Simulation summary

MnFe4Pt3Co4 in Pmmm
functional: r2SCAN meta-GGA
longitudinal speed of sound in a polycrystal: 4.752 km/s
transverse speed of sound in a polycrystal: 2.271 km/s
elastic Debye temperature: 324.6 K

Al4RhCo3 in Im-3m, no. 229
functional: MACE-MPA-0 (machine-learned potential)
longitudinal speed of sound in a polycrystal: 7.183 km/s
transverse speed of sound in a polycrystal: 4.091 km/s
elastic Debye temperature: 589.0 K

InFeLa3 in Pm-3m, no. 221
functional: PET-OMat-S (machine-learned potential)
longitudinal speed of sound in a polycrystal: 2.780 km/s
transverse speed of sound in a polycrystal: 1.234 km/s
elastic Debye temperature: 133.8 K

SnPtBa in P2_13, no. 198
functional: PET-MAD-S 1.6 (machine-learned potential)
longitudinal speed of sound in a polycrystal: 3.154 km/s
transverse speed of sound in a polycrystal: 1.434 km/s
elastic Debye temperature: 154.0 K